First-principles data

Within r²SCAN, K4MoCO6 (space group C2, no. 5) (remark: doubtful) is found to have a reciprocal of the direction-averaged inverse hole effective mass of 3.284 m_0.
Within GGA-PBEsol, Fe8Co5Ni3 (space group P2/m, no. 10) ((001)-plane biaxial strain: +1.6%, cell clamped out of plane) is found to have a magnetic moment per atom of 2.08 μB/atom.